Q: What does DFT (PBEsol) give for BaCaSn2O6 (Fm-3m)?
A: The bulk modulus B is 156 GPa.

Task: estimate the MACE-MPA-0+D3(BJ) (machine-learned potential) result for SnSi3O8 (Immm).
Answer: bulk modulus B 262 GPa

Task: estimate the SevenNet-l3i5 (machine-learned potential) result for CoPtSi4 (R-3m).
Answer: bulk modulus B 153 GPa

Q: What does PET-OMat-S (machine-learned potential) give for NaSc3HgSbAs3 (R3m)?
A: The bulk modulus B is 43 GPa.

Q: What does MACE-MPA-0 (machine-learned potential) give for Yb4SO3 (Pm-3m)?
A: The bulk modulus B is 102 GPa.

Q: What does PET-OMAD-S (machine-learned potential) give for Zr4TiCN4 (Immm)?
A: The bulk modulus B is 239 GPa.

Q: What does EAM (force field) give for CoAgCu3 (Imm2) (remark: doubtful: it relaxed to a cell whose proportions differ from the given one's by over 8%)?
A: The bulk modulus B is 126 GPa.

Task: estimate the SevenNet-0 (machine-learned potential) result for Li3LaCSe (P3m1).
Answer: bulk modulus B 57 GPa